Simulation summary

a-HfO2 with an OH site density of 6.7 sites/nm², reaction [C4H9S]* + Y(MeCp)3 → MeCp* + [C4H9S]Y(MeCp)2 (Y(MeCp)3 = tris(methylcyclopentadienyl)yttrium) at a full inhibitor layer of butanethiol (bound by BuSH + OH* → C4H9S* + H2O; 3.3 per nm²), in-plane cell area 1.19 nm²
functional: r²SCAN+rVV10
remark: not checked against measurements; crowded by its periodic images; from a constrained structure, not a true saddle; one patch of a glass that a learned potential made
transition-state energy relative to the adsorbed state: 1.28 eV

a-SiO2 with an OH site density of 4.1 sites/nm², reaction C8H11O2Si* + H2O → C8H12O3Si + H* at a full inhibitor layer of trimethoxy(phenyl)silane (bound by SiPh(OMe)3 + H* → SiC8H11O2* + CH4O; 2.1 per nm²), in-plane cell area 1.45 nm²
functional: r²SCAN+rVV10
remark: this method missed its lab check on layers' densities and losses; a higher saddle may lie on the way; one patch of a glass that a learned potential made; the slab has a lower form
transition-state energy relative to the adsorbed state: 1.67 eV
apparent barrier (transition state vs. separated reactants): 0.91 eV

bare (100) face of TiN, reaction C2H6ClSi* → CH3* + CH3ClSi* at a full inhibitor layer of dichlorodimethylsilane (bound by SiMe2Cl2 → SiC2H6Cl* + Cl*; 1.7 per nm²), in-plane cell area 1.78 nm²
functional: optB88-vdW//r²SCAN+rVV10
remark: r2SCAN+rVV10 missed its lab check on layers' densities and losses
Ea: 1.77 eV